When a single In atom adsorbed on Cu(100) is calculated with r2SCAN+rVV10, the nearest-neighbor Cu distance at the lowest-energy site is 2.66 Å, the elevation above the unadsorbed surface's outermost atom at the energetically lowest site is 1.97 Å, the atoms-in-molecules (AIM) charge at the lowest-energy site is 0.32 e and the magnitude of the adatom's Hirshfeld magnetic moment (spin only) at the lowest-energy site is 0.00 μB.